Calculated properties

Compound; Symmetry; Method; Heat of formation [eV per atom]
hexagonal Sr2Pd3Zn; P63/mmc; r2SCAN meta-GGA; -0.61
tetragonal Ca2Pt4Ga3Bi; P-4m2; r2SCAN meta-GGA; -0.81
cubic HfPdAgIn; F-43m; r2SCAN meta-GGA; -0.41
monoclinic Ag5GeO4; P21/c; r2SCAN meta-GGA; -0.65